Calculated properties

Calculations on GdScO3 perovskite (space group Pnma, unstressed, pseudo-cubic axes ordered a ≤ b ≤ c, fixed-strain monodomain response at 0 K) with r2SCAN+rVV10 with PBEsol's Born charges and ε∞ yield a smallest principal static dielectric constant εs,min of 21.4, a second-largest eigenvalue of the total (electronic + ionic) dielectric tensor of 24.9 and a largest principal component of the total (electronic + ionic) static dielectric tensor of 27.0.
With r2SCAN+rVV10, we obtain for the reaction GaCl3(g) → GaCl2* + Cl* (dissociative adsorption; GaCl2 goes to the Ga atom and Cl to the As atom) at a threefold atom at the trench's edge and the dimer atom that it bears (bare Ga and bare As) on adsorbate-free GaAs(001)-β2(2×4) (slab model with a 2.55 nm² lateral cell) a d(Ga–Ga) at the TS (bond formed) of 2.98 Å, a transition-state interatomic distance of the Cl–As bond made in the reaction of 2.34 Å, a TS bond length of the Ga–Cl bond that is cleaved of 2.75 Å and a lower bound on the imaginary mode frequency at the first-order saddle point of 84 cm-1.
With LAK + Boltzmann transport with a constant relaxation time, we obtain for monoclinic Sr2Pt2In (C2/c) (relaxed using the r2SCAN functional, b the shortest axis and a the longest) (remark: the same calculation in r2SCAN missed its lab check on Hall coefficients for a constant mean free path; a component's sign depends on the scattering that is assumed) an orientation-averaged normal Hall coefficient at 295 K (low field, negative for n-type conduction) of -10.6 ×10⁻¹⁰ m³/C.
With HSE06 on r2SCAN geometries, we obtain for R3m InGaZnO4 with 25% of the Zn atoms replaced by Ta (3.1×10²¹ cm⁻³) (Ga and Zn on separate crystal planes, periodically arranged neutral dopants, cell fixed to the undoped r2SCAN one, site point group m, spin-orbit interaction omitted) (remark: not checked against measurements; another form is close in energy, and other methods may prefer it) a M_tot per dopant of 1.14 Bohr magnetons, a local spin moment m_Ta of 0.76 Bohr magnetons and a magnetic moment μNN on the neighbors of Ta of 0.02 Bohr magnetons.